With r²SCAN, we obtain for IrCu5 [R32] (-2.25% biaxial strain in the (10-10) plane, other dimensions held) a mean density of states in a window of roughly ±0.2 eV centred on EF of 0.423 states/eV per atom and an average in-plane stress (tensile positive) of -10.67 GPa.
Calculations on Si₂H₂Cl₄ [P2₁/c] (pressure: 2 GPa) with HSE06 yield a calculated min. direct gap of 5.705 eV.
With vdW-DF-C09, we obtain for dialuminium titanium pentaoxide [Pnnm] (pressure: 20 GPa) a calculated min. direct gap of 3.856 eV.
With PBEsol, we obtain for HfFeAuSi₂ [I4̄m2] a bulk modulus K of 186 GPa.